Simulation summary

amorphous InGaZnO4 of low density (5.53 g/cm³), O atom (bonded to 1 In, 1 Ga and 1 Zn; 3.78 Å from the defect) at interstitial H (charge -1; as a hydroxyl; nearest metals Zn at 2.4 Å, Zn at 2.5 Å, Zn at 2.6 Å, In at 3.3 Å and Ga at 3.4 Å) | DFT (r2SCAN) (remark: not checked against measurements; a learned potential made the glass; it may ionize in a larger cell; metals trap two of the electrons, and in HSE06 such forms are almost never as stable as charge +1; includes a lasting rearrangement of the glass; without the cell's charged background, about 0.2 eV higher per unit of positive charge; with the core hole its sign may differ) | initial-state chemical shift of the O 1s binding energy from its mean in the defect-free film: -0.67 eV | initial-state oxygen 1s core-electron binding energy minus that of the same atom without the defect: -0.25 eV